DFT results

Within r2SCAN+rVV10, InGaSeS (R3m) is found to have a density of 4.84 g/cc, an energy above the convex hull of competing phases of 40 meV per atom and a cohesive energy per atom of 3.54 eV atom⁻¹.

Mo$_3$NaSe$_3$ (P6$_3$/m) was studied in r2SCAN+rVV10, where its density equals 6.28 g/cc, its energy above the convex hull of competing phases equals -29 meV per atom and its cohesive energy per atom equals 4.63 eV atom⁻¹.

Within r²SCAN, Ru$_3$Hf (Pm$\bar{3}$m) is found to have a density of 13.25 g/cc, an energy above the convex hull of competing phases of 235 meV per atom, a cohesive energy per atom of 6.51 eV atom⁻¹ and a D(E$_F$) of 0.99 per eV per atom.

Within r²SCAN, Pt$_3$RhCo$_4$ (P4/mmm) is found to have a density of 14.50 g/cc, an energy above the convex hull of competing phases of 15 meV per atom, a cohesive energy per atom of 5.28 eV atom⁻¹ and a D(E$_F$) of 0.74 per eV per atom.

Within r²SCAN, MnRu (Pmma) (no spin) is found to have a density of 10.77 g/cc, a cohesive energy per atom of 4.51 eV atom⁻¹ and a D(E$_F$) of 0.972 per eV per atom.

Within r2SCAN+rVV10, ReSnCl$_6$ (P$\bar{3}$) is found to have a density of 3.90 g/cc, an energy above the convex hull of competing phases of 28 meV per atom and a cohesive energy per atom of 3.45 eV atom⁻¹.

Within r2SCAN+rVV10, SnTl$_2$Pd$_2$ (P$\bar{3}$m1) (no spin) is found to have a density of 11.53 g/cc, a cohesive energy per atom of 3.65 eV atom⁻¹ and a D(E$_F$) of 0.367 per eV per atom.

Within r²SCAN, HfV2Co (R3m) is found to have a density of 9.53 g/cc, an energy above the convex hull of competing phases of 59 meV per atom, a cohesive energy per atom of 5.26 eV atom⁻¹ and a D(E$_F$) of 0.73 per eV per atom.

Within r²SCAN, ZrGa$_2$ZnN$_4$ (Pmn2$_1$) (no spin) is found to have a density of 5.86 g/cc and a cohesive energy per atom of 4.81 eV atom⁻¹.

Al$_3$MgGeN$_5$ (P2$_1$) was studied in r²SCAN, where its density equals 3.78 g/cc, its energy above the convex hull of competing phases equals 17 meV per atom and its cohesive energy per atom equals 5.29 eV atom⁻¹.

Ag$_2$CuHf (Pmmn) was studied in r²SCAN, where its density equals 11.41 g/cc, its energy above the convex hull of competing phases equals 122 meV per atom, its cohesive energy per atom equals 3.97 eV atom⁻¹ and its D(E$_F$) equals 0.48 per eV per atom.

FeMgAs (P4/nmm) (no spin) was studied in r²SCAN, where its density equals 5.69 g/cc, its cohesive energy per atom equals 3.26 eV atom⁻¹ and its D(E$_F$) equals 0.822 per eV per atom.

Pa$_2$Th$_3$CdTe$_4$ (P4/mmm) (no spin) was studied in r2SCAN+rVV10, where its density equals 10.88 g/cc, its cohesive energy per atom equals 5.18 eV atom⁻¹ and its D(E$_F$) equals 1.002 per eV per atom.

Within r²SCAN, MoCoSrN$_3$ (P2$_1$) is found to have a density of 5.61 g/cc, an energy above the convex hull of competing phases of 103 meV per atom, a cohesive energy per atom of 4.99 eV atom⁻¹ and a D(E$_F$) of 0.16 per eV per atom.

IrMn$_3$H (P$\bar{4}$m2) was studied in r²SCAN, where its density equals 10.33 g/cc, its energy above the convex hull of competing phases equals 51 meV per atom, its cohesive energy per atom equals 4.07 eV atom⁻¹ and its D(E$_F$) equals 0.37 per eV per atom.

Within r²SCAN, Li6Cu5AuAs2OCl2 (P4/mmm) is found to have a density of 5.45 g/cc, a cohesive energy per atom of 3.53 eV atom⁻¹ and a D(E$_F$) of 0.196 per eV per atom.